First-principles data

[r2SCAN+U] O6Pt2Ti (C2/m): share of the heat-carrying phonons' scattering that is by four-phonon collisions at 300 K by the Boltzmann equation in r2SCAN+U = 5.9 %
[Boltzmann equation in PET-MAD, on a structure that the potential relaxed and DFT didn't] BiLa3O7 (Cmcm), temperature: 300: mean width of the phonons, as a share of their frequency, at 300 K by the Boltzmann equation in a learned potential = 17.40 %
[Boltzmann equation in PET-MAD, on a structure that the potential relaxed and DFT didn't] Bi6O12Pb (P1), temperature: 300: mean width of the phonons, as a share of their frequency, at 300 K by the Boltzmann equation in a learned potential = 10.68 %
[r2SCAN+U] Nb3O8V3 (P2/m): density = 5.93 g/cm³, energy above competing phases = 58 meV/atom